Computed values

Within PET-OMat-S (machine-learned potential), trigonal zirconium tungsten molybdenum nitride Zr2WMo3N6 (P3m1) (+2% biaxial strain in the (11-20) plane) is found to have an energy difference ΔE with respect to the unstrained lattice of 16.90 meV atom⁻¹ and an avg. in-plane stress (+ = tension) of 12.27 GPa. monoclinic Ga6N5P (Cm) (+3% uniaxial strain along [010]) was studied in GGA-PBEsol, where its energy difference ΔE with respect to the unstrained lattice equals 7.974 meV atom⁻¹ and its tension-positive uniaxial stress equals 6.737 GPa.